Computed values

compound; case; theory; remark; result
Si(100)-(2×1), with one H on each dimer atom; etch step (*Si)2(*SiH)SiF + HF(g) + NH3(g) → (*Si)(*SiH)SiF2 + *SiH + NH3(g) (HF breaking the Si-Si back bond, with NH3 as the proton's relay), 1.18 nm² cell; rev-vdW-DF2//r²SCAN+rVV10; r2SCAN+rVV10 missed its lab check on barriers; "energy barrier from the adsorbed state 0.83 eV; transition-state energy vs. reactants at infinite separation -0.13 eV; backward barrier from the adsorbed product state 0.85 eV"
amorphous In-Ga-Zn oxide (In:Ga:Zn = 10:1:1); "O atom (bonded to 3 In; to 3 In and 1 Ga without the defect; 1.90 Å from the defect) at an O vacancy (charge +2; the missing O was bonded to 4 In; nearest metals In at 2.1 Å, In at 2.3 Å, In at 2.7 Å, In at 2.9 Å and In at 3.2 Å)"; r²SCAN; "not checked against measurements; a learned potential made the glass; without the cell's charged background, about 0.2 eV higher per unit of positive charge; with the core hole its sign may differ"; "initial-state contribution to the O 1s binding energy shift from the average over O atoms in the defect-free film -0.69 eV; ΔEB(O 1s, initial state) with respect to the same site in the defect-free cell -0.42 eV"
nitrided SiO₂ on the (0001) and (000-1) faces of 4H-SiC; "interstitial O (charge -2; 0.6 Å into the amorphous SiO2 from the interface at the C face (000-1) of 4H-SiC; nearest its centre are O at 0.0 Å, C at 1.4 Å and Si at 1.7 Å) in a stack"; PBEsol on HSE06 geometries; "atoms' shifts narrowly missed their lab check; one small model of the interface; a lower structure may be missing"; "defect-induced initial-state O 1s binding-energy shift for one atom 3.2 Å from the defect center (higher-valued of 2 site types at that distance) -0.79 eV; initial-state N 1s BE with the defect minus that without it, for one atom 3.2 Å from the defect center -0.75 eV; initial-state Si 2p BE with the defect minus that without it, for one atom 3.2 Å from the defect center -1.31 eV; initial-state Si 2p BE with the defect minus that without it, for one atom 3.3 Å from the defect center -1.06 eV"
bilayer of α-In2Se3 (fourfold side down) in AbBcA BaAcB stacking; sites lettered from the bottom, anions in capitals; rev-vdW-DF2 with spin-orbit coupling; "not checked against measurements; rough, as the gap is nearly or fully closed; a layer's own planes slip at some shifts, so it may keep its form only by symmetry"; "highest valence-band energy minus the top-side vacuum energy, at 0.04 of the way from the Γ point to the K point -6.456 eV; fraction of the VBM state localized on layer 1 from the bottom 76 %; fraction of the VBM state localized on layer 2 from the bottom 24 %; conduction band edge at a fraction 0.04 of the path from Γ to K with respect to the vacuum level above the slab -6.441 eV; layer-resolved CBM weight (layer 1, numbered bottom to top) 4 %; layer-resolved CBM weight (layer 2, numbered bottom to top) 96 %"
a-InGaZnO (In:Ga:Zn = 5:1:6); "In atom (bonded to 6 O; 3.32 Å from the defect) at interstitial H (charge -1; as H on metal; nearest metals In at 1.8 Å, Zn at 2.2 Å, Zn at 2.5 Å, Zn at 3.2 Å and In at 3.3 Å)"; HSE06 on r²SCAN geometries; "such values missed their lab check, which had only other elements; a learned potential made the glass; usually not the lowest form at this charge"; ¹¹⁵In C_Q 175 MHz
native oxide of molybdenum, modeled as amorphous MoO₃ with 4.1 OH per nm²; "reaction C4H9S* → C4H8 + SH* at a full inhibitor layer of butanethiol (bound by BuSH + OH* → C4H9S* + H2O; 4.1 per nm²), 1.46 nm² cell"; HSE06-D3(BJ)//r²SCAN+rVV10; "r2SCAN+rVV10 missed its lab check on layers' densities and losses; its electronic state is in doubt; may be too low, as electrons probably enter the slab's coarsely sampled conduction band; one patch of a glass that a learned potential made"; "kinetic barrier 2.16 eV; E_rxn, adsorbed final state 1.09 eV; reaction energy with products at infinite separation 1.76 eV; energy of desorption of the volatile product 0.68 eV"
Na–Xe pair (neutral atoms, isolated); lowest electronic state found, head-on collision, by centre-of-mass energy; scalar-relativistic PBE0; not checked against measurements; "minimum interatomic separation R_min in a collision at 1 eV 2.450 Å; minimum interatomic separation R_min in a collision at 3 eV 2.100 Å; minimum interatomic separation R_min in a collision at 10 eV 1.723 Å; minimum interatomic separation R_min in a collision at 30 eV 1.366 Å; minimum interatomic separation R_min in a collision at 100 eV 1.018 Å; minimum interatomic separation R_min in a collision at 300 eV 0.772 Å"
reaction Mo((CH3)3CN)2(N(CH3)2)2(g) + NH3(g) → Mo(s) + 5 HCN(g) + 7 CH4(g); -; RPBE//rev-vdW-DF2; this method missed its lab check, putting depositions too far uphill; "ΔEel for the reaction 3.02 eV; reaction free energy ΔG(T = 200 °C, pi = 1 bar for each gas) -4.95 eV; reaction free energy ΔG(T = 300 °C, pi = 1 bar for each gas) -6.42 eV; reaction free energy ΔG(T = 400 °C, pi = 1 bar for each gas) -7.87 eV"